Compound; Symmetry; Case; Theory; Remark; Substitutional energy [eV]
ordered Ta0.375Nb0.625P; Amm2, #38; Mo dopant on a Nb site (site 3 of 4), substituted fraction x = 1/10; DFT-LDA; doubtful: it includes the strain energy of another functional's geometry; 0.67
CrVO4-type InPO4; -; Tl dopant on an In site, substituted fraction x = 1/6; PET-OMat-S+D3(BJ) (machine-learned potential); -; 2.54
Sr2CuO3; Immm, #71; La dopant on a Sr site, substituted fraction x = 1/10; r²SCAN; doubtful; -1.65
Mg5RhAg; P4/mmm, #123; Pd dopant on a Rh site, substituted fraction x = 1/4; r²SCAN+rVV10; -; -0.28
Mo3Al2C; P4132; Cu substituting for Mo, 1 in 12; r²SCAN; -; 0.87
Cd3SeTe2; Cc, #9; As dopant on a Se site, substituted fraction x = 1/6; DFT-LDA; doubtful: it includes the strain energy of another functional's geometry; 1.73
MnRh2S4; I41/amd, #141; Pt dopant on a Rh site, substituted fraction x = 1/8; GGA-PBEsol; -; 0.75
InAl4BAs6; P3m1, #156; Sn dopant on an As site (site 4 of 6), substituted fraction x = 1/24; PET-OMat-S (machine-learned potential); -; 1.87
FrRbMnF5; Pmmm; Co substituting for Mn, 1 in 4; r²SCAN; -; 2.75
K3NbO8; I-42m; Ba substituting for K (8-fold site), 1 in 12; r²SCAN; -; -0.55
Zr3Al2O; P4132; N substituting for O, 1 in 4; HSE; -; 1.99
perovskite YGaO3; Pnma; Ge substituting for Ga, 1 in 8; r²SCAN+rVV10; -; 3.28
Cr5B2P; Fmmm, #69; Mo dopant on a Cr site (9-fold site), substituted fraction x = 1/20; rSCAN; doubtful: it includes the strain energy of another functional's geometry; -0.02
MgLa2InN; P4/mmm, #123; Cd dopant on a Mg site, substituted fraction x = 1/6; HSE; -; 0.68
Cu3NbS2Te2; Cmm2, #35; P dopant on a S site, substituted fraction x = 1/8; HSE; -; 2.08
alpha-V2O5; Pmmn; Mg substituting for V, 1 in 8; r²SCAN+rVV10; doubtful: this method may have relaxed the cell to another structure than the given one; 3.99
WCl4; C2/m, #12; Br dopant on a Cl site (site 1 of 3), substituted fraction x = 1/24; rVV10; -; 0.37
OsBr4; Cmmm, #65; Fe dopant on an Os site, substituted fraction x = 1/6; mBEEF; doubtful: it includes the strain energy of another functional's geometry; -1.82
D022 TaAl3; -; Li dopant on a Ta site, substituted fraction x = 1/9; MS-PBEl; doubtful: it includes the strain energy of another functional's geometry; 1.16
MAX-phase Zr2InN; -; Na dopant on a Zr site, substituted fraction x = 1/16; GGA-PBEsol; -; 2.36
Y2Si2O7; P21/m, #11; Cr dopant on a Si site (site 2 of 2), substituted fraction x = 1/8; GGA-PBEsol; -; 3.66
W3VS7Se; P3m1, #156; Br dopant on a Se site, substituted fraction x = 1/4; r²SCAN+D3(BJ); -; 0.96
ScRh4; C2/m, #12; Lu dopant on a Sc site, substituted fraction x = 1/6; GGA-PBEsol; -; 0.41
TaWSSe3; P-3m1, #164; P dopant on a Se site (site 2 of 3), substituted fraction x = 1/18; r²SCAN+D3(BJ); -; 1.45
TiS2; I41/amd, #141; Se dopant on a S site, substituted fraction x = 1/32; r²SCAN; doubtful: the cells may differ in a second way, such as a distortion that only some of them made, so their differences needn't come from the stated change; 0.33
LiNbO3-type MgTiO3; -; Ir dopant on a Mg site, substituted fraction x = 1/8; GGA-PBEsol; -; 6.74
TaNbMoMn; P4mm, #99; Fe dopant on a Mn site, substituted fraction x = 1/8; HSE; doubtful: it includes the strain energy of another functional's geometry; -0.49
ordered Mg0.5Zn0.5S; P-4m2, #115; In dopant on a Mg site, substituted fraction x = 1/8; r²SCAN; -; 3.21
TaS2; R-3m, #166; Mg dopant on a Ta site, substituted fraction x = 1/8; rVV10; -; 0.11
Nb3Al2C; P4132; F substituting for C, 1 in 4; PET-MAD-S 1.6 (machine-learned potential); -; -1.36
Sc2MoGa5; I4mm, #107; Zr dopant on a Sc site, substituted fraction x = 1/8; r²SCAN; -; 0.23
Ti2TaZn6; P6/mmm, #191; Mg dopant on a Zn site, substituted fraction x = 1/18; HSE; -; 0.87